First-principles data

compound  case  functional  remark  transition level above valence band of amorphous In2O3 (+2/+1) [eV]  transition level above valence band of amorphous In2O3 (+2/0) [eV]
O-vacancy defect near the interface of an amorphous HfO2 film on amorphous In2O3  within non-crystalline In2O3, 6.5 Å from interface no. 1  HSE06 hybrid DFT  one site in one model; one charge is only metastable; the glass itself may hold the carrier; a lower structure may be missing; this method missed its lab check  2.52  2.49